Calculated properties

Formula & Symmetry & Case & Functional & Result \\
\hline
BiSbSeTe$_2$ & P2$_1$/m, no. 11 & +2.4% biaxial strain in the (010) plane, other dimensions held & PBE+D3(BJ) & lowest zone-center optical phonon frequency (negative if imaginary) 38.25 cm-1 \\
ordered Ca$_{0.5}$Ba$_{0.5}$TiO$_3$ & P4mm, no. 99 & - & PBEsol & lowest zone-center optical phonon frequency (negative if imaginary) -93.45 cm-1; average high-frequency dielectric constant 6.200 \\
Ba$_2$PCl & R$\bar{3}$m, no. 166 & +3% biaxial strain in the (10-10) plane & PBEsol & lowest zone-center optical phonon frequency (negative if imaginary) 65.80 cm-1 \\
Sc$_2$MnSiN$_4$ & P$\bar{6}$m2, no. 187 & - & PET-OMat-S (machine-learned potential) & lowest zone-center optical phonon frequency (negative if imaginary) 79.98 cm-1 \\
zinc-blende gallium arsenide & - & +1.5% shear strain between [110] and [001] & PBEsol & lowest zone-center optical phonon frequency (negative if imaginary) 261.1 cm-1 \\
magnesium metastannate & R3m, no. 160 & -1% biaxial strain in the (0001) plane & rev-vdW-DF2 & lowest zone-center optical phonon frequency (negative if imaginary) 31.38 cm-1 \\
antiperovskite Fe$_3$GaC & - & - & PBE & lowest zone-center optical phonon frequency (negative if imaginary) 152.4 cm-1 \\
Pt$_3$Fe & Pm$\bar{3}$m, no. 221 & on the lattice of Co3Fe & EAM (force field) & lowest zone-center optical phonon frequency (negative if imaginary) 129.2 cm-1 \\
Hg6S2SeTe3 & Cm & - & SevenNet-0 (machine-learned potential) & lowest zone-center optical phonon frequency (negative if imaginary) 14.96 cm-1 \\
CuAlCr4S8 & F-43m & +1.5% biaxial strain in the (001) plane, other dimensions held & CHGNet 0.3.0 (machine-learned potential) & lowest zone-center optical phonon frequency (negative if imaginary) 87.67 cm-1 \\
V2NbCN2 & Pm & - & MACE-MPA-0 (machine-learned potential) & lowest zone-center optical phonon frequency (negative if imaginary) 49.17 cm-1 \\
spinel Sn$_2$SiN$_4$ & - & - & MACE-MPA-0 (machine-learned potential) & lowest zone-center optical phonon frequency (negative if imaginary) 90.01 cm-1 \\
B1 sodium chloride & - & -1% uniaxial strain along [001] & revPBE & lowest zone-center optical phonon frequency (negative if imaginary) 127.1 cm-1 \\
ordered Ag$_2$S$_{0.5}$Se$_{0.5}$ & Amm2, no. 38 & - & PBE & lowest zone-center optical phonon frequency (negative if imaginary) 31.20 cm-1 \\
AlGaO$_3$ & R3c, no. 161 & -2% biaxial strain in the (11-20) plane & PBEsol & lowest zone-center optical phonon frequency (negative if imaginary) 195.6 cm-1; average high-frequency dielectric constant 3.762; long-wavelength refractive index n$_∞$ averaged over polarisation directions 1.940 \\
Al3P2As & P3m1 & - & PET-OMAD-S (machine-learned potential) & lowest zone-center optical phonon frequency (negative if imaginary) 72.20 cm-1 \\